## first activated complex in the wet oxidation of the Si-Ge bond of SiGe cluster Si(GeH₃)(OH)F-GeH₃ by H₂O₂ in aqueous solution, 3 further explicit waters, etchant at 1 mol/L, multistep oxidation; at this point: Si-O forms and H transfer
ωB97M-V/SMD//B3LYP-D4 results
Wiberg index of the scissile Si–Ge bond to the leaving group: 0.90
intrinsic atomic orbital (IAO) charge on the Si center: 1.17 e
IAO-derived partial atomic charge on the Ge being displaced: 0.16 e
WBI(Si–O, forming): 0.36

## first transition state in the aqueous cleavage of the Si-Ge bond of Si(OH)2-Ge on an edge of a ten-atom cage cut from silicon and capped with H, as on a (100) face, with Si elsewhere (a cluster model of SiGe) by HF, 3 further explicit waters, etchant at 1 mol/L, associative path; at this point: Si-F forms and H transfer
ωB97M-V/SMD//B3LYP-D4 results
Wiberg index of the scissile Si–Ge bond to the leaving group: 0.82
intrinsic atomic orbital (IAO) charge on the Si center: 1.22 e
IAO-derived partial atomic charge on the Ge being displaced: -0.21 e
WBI(Si–F, forming): 0.19

## the first transition state in the aqueous cleavage of the Si-Ge bond of SiH(OH)2-GeH3 (a cluster model of SiGe) by acid hydrolysis with H3O⁺, 3 further explicit waters, etchant at 1 mol/L, direct path with no adduct; at this point: Si-O forms, Si-Ge breaks and H transfer
ωB97M-V/SMD//B3LYP-D4 results
Wiberg index of the scissile Si–Ge bond to the leaving group: 0.28
intrinsic atomic orbital (IAO) charge on the Si center: 1.60 e
IAO-derived partial atomic charge on the Ge being displaced: -0.33 e
WBI(Si–O, forming): 0.62

## transition state 1 of aqueous Si-Ge bond cleavage in SiH(GeH₃)₂-GeH₃, modelling SiGe, by HF₂⁻ as the attacking anion with NH₄⁺ as the cation, 3 further explicit waters, etchant at 1 mol/L, its parts already together, associative path; at this point: Si-F forms and 2 H transfers
ωB97M-V/SMD//B3LYP-D4 results
Wiberg index of the scissile Si–Ge bond to the leaving group: 0.82
intrinsic atomic orbital (IAO) charge on the Si center: 0.40 e
IAO-derived partial atomic charge on the Ge being displaced: 0.06 e
WBI(Si–F, forming): 0.22

## intermediate in the aqueous oxidation of the Si-Ge bond of Si(OH)-Ge at a corner of a ten-atom cage cut from silicon and capped with H, as on a (111) face, with Si elsewhere (a cluster model of SiGe) by peracetic acid, 3 further explicit waters, etchant at 1 mol/L, multistep oxidation; at this point: adduct
ωB97M-V/SMD//B3LYP-D4 results
Wiberg index of the scissile Si–Ge bond to the leaving group: 0.71
intrinsic atomic orbital (IAO) charge on the Si center: 0.78 e
IAO-derived partial atomic charge on the Ge being displaced: -0.14 e